We ran AM05 on tetragonal Pd$_{5}$ZnBi (space group P4/mmm) ((001) biaxial strain, ε = +3%) (remark: doubtful) and found that its D(E) averaged from about 0.2 eV below to about 0.2 eV above E$_{F}$ is 0.618 states/eV per atom. We ran r2SCAN on U2Pt2In (space group P4/mbm) (remark: not the ground state) and found that its D(E) averaged from about 0.2 eV below to about 0.2 eV above E$_{F}$ is 1.184 states/eV per atom, its spin polarisation in the vicinity of the Fermi level is 43.29 % and its largest on-site spin moment is 2.287 μB. We ran r2SCAN on orthorhombic TiMoNiSi$_{3}$ (space group Amm2) and found that its D(E) averaged from about 0.2 eV below to about 0.2 eV above E$_{F}$ is 0.648 states/eV per atom. We ran r2SCAN on Ti$_{2}$ZnN MAX phase and found that its D(E) averaged from about 0.2 eV below to about 0.2 eV above E$_{F}$ is 0.487 states/eV per atom, its Hill shear modulus is 103.0 GPa, its modulus of elasticity (Hill average) is 251.9 GPa, its elastic tensor component C$_{11}$ is 311.9 GPa, its elastic tensor component C$_{12}$ is 72.01 GPa and its elastic tensor component C$_{13}$ is 82.14 GPa. We ran v2-sregTM on cubic Ba$_{2}$RuFeO$_{6}$ (space group Fm$\bar{3}$m) (+1.5% uniaxial deformation along [111], cell otherwise fixed) and found that its D(E) averaged from about 0.2 eV below to about 0.2 eV above E$_{F}$ is 0.463 states/eV per atom, its spin polarisation in the vicinity of the Fermi level is 67.73 % and its largest on-site spin moment is 3.929 μB. We ran LDA on rhombohedral Ca$_{2}$Ni$_{3}$As (space group R$\bar{3}$m) (+3.6% shear deformation between [0001] and [11$\bar{2}$0]) and found that its D(E) averaged from about 0.2 eV below to about 0.2 eV above E$_{F}$ is 0.558 states/eV per atom. We ran r2SCAN+SOC on InGa2 (space group I4/mmm) (+3% biaxial strain in the (001) plane, other dimensions held) and found that its D(E) averaged from about 0.2 eV below to about 0.2 eV above E$_{F}$ is 0.416 states/eV per atom and its mean carrier speed at the Fermi energy is 13.59 10⁵ m/s. We ran PBEsol on NbNi7 (space group Fm-3m) and found that its D(E) averaged from about 0.2 eV below to about 0.2 eV above E$_{F}$ is 1.322 states/eV per atom, its spin polarisation in the vicinity of the Fermi level is -14.87 % and its largest on-site spin moment is 0.222 μB. We ran r2SCAN on orthorhombic Au$_{7}$Cu (space group Fmmm) and found that its D(E) averaged from about 0.2 eV below to about 0.2 eV above E$_{F}$ is 0.266 states/eV per atom. When V6C3P (space group R3) is calculated with SCAN, the D(E) averaged from about 0.2 eV below to about 0.2 eV above E$_{F}$ is 0.666 states/eV per atom. We ran LDA on trigonal TiVS$_{2}$Se$_{2}$ (space group P$\bar{3}$m1) (using the HfVS$_{2}$Se$_{2}$ cell parameters) and found that its D(E) averaged from about 0.2 eV below to about 0.2 eV above E$_{F}$ is 0.515 states/eV per atom, its spin polarisation in the vicinity of the Fermi level is 4.11 %, its largest on-site spin moment is 0.531 μB, its magnetocrystalline anisotropy energy per unit volume (positive values favor an easy axis) is -0.078 MJ/m³ and its orbital moment of the most magnetic element is -0.004 μB. We ran AM05 on orthorhombic CuAlSe$_{2}$ (copper aluminum diselenide) (space group Pmn2$_{1}$) and found that its D(E) averaged from about 0.2 eV below to about 0.2 eV above E$_{F}$ is 0.022 states/eV per atom.